{"formula": "Er2AsO2", "sg": "I4/mmm", "xc": "DFT (PBEsol)", "net magnetic moment [μB per atom]": 1.18}
{"formula": "D022 NbAl3", "case": "-0.8% equibiaxial strain in (110)", "xc": "r2SCAN meta-GGA", "lowest optical phonon at the zone centre (negative if imaginary) [cm⁻¹]": 179.3}
{"formula": "Cd3SnTe4", "sg": "I-42m", "xc": "r2SCAN meta-GGA", "remark": "without LO-TO splitting", "highest zone-center phonon frequency [cm⁻¹]": 141}
{"formula": "RuN2", "sg": "Pnnm", "case": "P = 9 GPa", "xc": "PET-OMAD-S (machine-learned potential)", "volume [Å³ per atom]": 8.5}
{"formula": "27R-SiC", "sg": "R3m", "case": "ε = +3% along [1-100], all other strain components zero", "experimental value": "unstrained SiC (cubic, F-43m): smallest direct gap = 6.0 eV (300 K)", "xc": "HSE06 hybrid DFT", "calculated smallest direct gap [eV]": 4.105, "energy relative to the unstrained cell [meV/atom]": 14.65, "uniaxial stress, positive in tension [GPa]": 14.91}
{"formula": "V2ZrS5Te", "sg": "P3m1", "case": "on the lattice of V2MoS5Te", "xc": "HISS", "largest spin moment on one atom [μB]": 1.431}
{"formula": "TiNbC", "sg": "R3m", "xc": "DFT-LDA", "density of states within about 0.2 eV of the Fermi level [states/eV per atom]": 0.756, "mean Fermi velocity [10⁵ m/s]": 3.231}
{"formula": "TiTa2AlC2", "sg": "P6_3/mmc", "xc": "optPBE-vdW", "formation energy [eV per atom]": -0.74}
{"formula": "HgPb2Sn2Te5", "sg": "Imm2", "xc": "r2SCAN+SOC", "remark": "doubtful: it includes the strain energy of another functional's geometry", "formation energy [eV per atom]": -0.27}
{"formula": "MoIr7", "sg": "Fm-3m", "xc": "rSCAN", "formation energy [eV per atom]": -0.13}
{"formula": "ordered Ta0.5Nb0.5PtS3Se", "sg": "Cm", "case": "-1.5% equibiaxial strain in (001)", "xc": "HSE06+D3(BJ)", "density of states within about 0.4 eV of the Fermi level [states/eV per atom]": 0.230, "energy relative to the unstrained cell [meV/atom]": 3.694, "mean in-plane stress, positive in tension [GPa]": -2.204}
{"formula": "GaScGe2O7", "sg": "C2", "xc": "SevenNet-l3i5 (machine-learned potential)", "formation energy [eV per atom]": -2.10}
{"formula": "Ba2MgInAu4Zn4", "sg": "C2/m", "xc": "DFT (PBEsol)", "lowest optical phonon at the zone centre (negative if imaginary) [cm⁻¹]": 42.19}
{"formula": "MgScIrSi", "sg": "F-43m", "xc": "TASK", "hole mass (harmonic mean over directions) [m_e]": 0.389}
{"formula": "LaY3O6", "sg": "R3", "xc": "r2SCAN meta-GGA", "remark": "without LO-TO splitting", "highest zone-center phonon frequency [cm⁻¹]": 588}
{"formula": "ordered ZnS0.25Se0.5Te0.25", "sg": "I-42m", "case": "uniaxial strain ∥ [001]: -1%", "xc": "r2SCAN meta-GGA", "lowest optical phonon at the zone centre (negative if imaginary) [cm⁻¹]": 70.56, "mean electronic relative permittivity": 6.587, "long-wavelength refractive index (mean over directions)": 2.566}
{"formula": "Ti2NbC2", "sg": "C2/c", "xc": "PET-OMat-S (machine-learned potential)", "shear modulus (Hill average) [GPa]": 110.2, "Young's modulus (Hill average) [GPa]": 271.9, "Poisson's ratio (Hill average)": 0.234, "longitudinal speed of sound in a polycrystal [km/s]": 7.545, "transverse speed of sound in a polycrystal [km/s]": 4.445, "elastic Debye temperature [K]": 629.1}
{"formula": "Mg2SiO4", "sg": "P-3m1", "experimental value": "Mg2SiO4 (Pnma): formation enthalpy = -2174 kJ/mol (298 K)", "xc": "r2SCAN meta-GGA", "formation energy [eV per atom]": -3.06}
{"formula": "Ga2AlB2P5", "sg": "R3m", "xc": "r2SCAN meta-GGA", "calculated band gap [eV]": 0.95}
{"formula": "MgZnCuInS4", "sg": "I-4", "xc": "r2SCAN-L", "volume [Å³ per atom]": 21.2}
{"formula": "ordered Sr2OI1.5Br0.5", "sg": "Cm", "xc": "DFT (PBEsol)", "transverse speed of sound in a polycrystal [km/s]": 1.425, "elastic Debye temperature [K]": 154.1}
{"formula": "V6Pd2CuAu", "sg": "Amm2", "xc": "HISS", "density of states within about 0.4 eV of the Fermi level [states/eV per atom]": 0.513, "energy of mixing from V3PdCu and V3PdAu in the I4mm structure [meV/atom]": 2.485}
{"formula": "Ni6In5Sn", "sg": "R32", "case": "[0001], [1-100] shear strain component = +2.25%", "xc": "DFT-LDA", "calculated band gap [eV]": 0.00}
{"formula": "GaAg3", "sg": "Pm-3m", "xc": "rVV10", "volume [Å³ per atom]": 17.9}